Computed values

At the SevenNet-0+D3(BJ) (machine-learned potential) level, a neutral Ga vacancy (next to 4 P) in In2Ga3P3S3 (Pm, monoclinic) (33-atom cell, μi = μi(pure element)) shows a formation energy of 2.55 eV. At the r²SCAN level, a neutral Zn vacancy in CdZn3Sn2O8 (R-3m, rhombohedral) (28-atom cell, μi = μi(pure element)) shows a formation energy of 6.45 eV. According to HSE06, a neutral Ni vacancy in Ni3CuAl4 (Im-3m) (32-atom cell, from the pure elements) (remark: doubtful: it includes the strain energy of another functional's geometry) has a formation energy of 1.42 eV. At the SG4 level, a neutral N-on-C antisite defect in VW4CN4 (P3m1, trigonal) (40-atom cell, μi = μi(pure element)) (remark: doubtful: it includes the strain energy of another functional's geometry) shows a formation energy of 0.12 eV. At the HSE06 level, a neutral Ti vacancy (14-fold site) in Ti6CoGa2 (P-62m) (27-atom cell, from the pure elements) (remark: doubtful: it includes the strain energy of another functional's geometry) shows a formation energy of 3.04 eV. According to MS0, a neutral Sn-on-Se antisite defect (7-fold site) in Cs2SrSn2Se4 (C2/m, monoclinic) (27-atom cell, μi = μi(pure element)) (remark: doubtful: it includes the strain energy of another functional's geometry) has a formation energy of 3.64 eV. At the LAK level, a neutral Pb vacancy (next to 2 Se and 4 Te) in Pb7S2Se2Te3 (P-1, triclinic) (28-atom cell, μi = μi(pure element)) (remark: doubtful: it includes the strain energy of another functional's geometry) shows a formation energy of 2.16 eV. At the LDA level, a neutral Al vacancy (next to 4 P) in Al8NP7 (P-4m2) (64-atom cell, from the pure elements) (remark: doubtful: it includes the strain energy of another functional's geometry) shows a formation energy of 4.98 eV. According to r2SCAN-L, a neutral Mg-on-Ag antisite (next to 6 Ag and 6 Ga) in MgAg5Ga6 (C2/m) (36-atom cell, from the pure elements) (remark: doubtful: it includes the strain energy of another functional's geometry) has a formation energy of -0.30 eV. At the PBEsol level, a neutral O vacancy (5-fold site) in Li2BaMnV2O8 (P-3, trigonal) (42-atom cell, μi = μi(pure element)) shows a formation energy of 5.08 eV. At the HSE06+D3(BJ) level, a neutral In-on-Se antisite (next to 3 In) in InGaSSe (R3m) (32-atom cell, from the pure elements) (remark: doubtful: it includes the strain energy of another functional's geometry) shows a formation energy of 2.96 eV. According to SG4, a neutral W vacancy (site 2 of 3) in Ti3W3Al2C4 (P3m1, trigonal) (48-atom cell, μi = μi(pure element)) (remark: doubtful: it includes the strain energy of another functional's geometry) has a formation energy of 0.89 eV. According to r²SCAN, a neutral vanadium-on-Al antisite defect in V4MoAl (P4/mmm, tetragonal) (24-atom cell, μi = μi(pure element)) has a formation energy of 0.59 eV. According to r²SCAN, neutral Li in an interstitial position in HgGeF6 (R-3, rhombohedral) (32-atom cell, μi = μi(pure element)) (remark: doubtful) has a formation energy of -2.89 eV. At the SevenNet-0 (machine-learned potential) level, a neutral Ti vacancy (14-fold site) in Ti5GaSi2 (I4/mcm, tetragonal) (32-atom cell, μi = μi(pure element)) shows a formation energy of 2.47 eV. At the PET-MAD-S 1.6 (machine-learned potential) level, a neutral Ba vacancy (20-fold site) in Ba3Pt7Cu2 (R-3m, rhombohedral) (36-atom cell, μi = μi(pure element)) shows a formation energy of 4.10 eV.